Calculated properties

With scalar-relativistic r2SCAN, we obtain for the germanium–tantalum neutral-atom pair in isolation (collision: head-on, energy: CM frame, electronic state: lowest found) (remark: not checked against measurements; lacks spin-orbit coupling, which matters here) a distance of closest approach r_0 at E = 1 eV of 1.835 Å, a distance of closest approach r_0 at E = 3 eV of 1.756 Å, a distance of closest approach r_0 at E = 10 eV of 1.598 Å, a distance of closest approach r_0 at E = 30 eV of 1.385 Å and a distance of closest approach r_0 at E = 100 eV of 1.121 Å.